[PBEsol] Fe-Pt compound FePt₂ (space group I4₁/amd): unit-cell parameter a = 3.828 Å, length of lattice vector c = 22.97 Å, crystallographic density Dx = 17.60 g/cm^3, average nearest-neighbor distance = 2.672 Å, min. internuclear distance = 2.653 Å
[SOGGA] Sr4Fe3IrSi4 (space group P-4m2): density of electronic states g(E) within roughly 0.4 eV on either side of the Fermi level = 0.806 states/eV per atom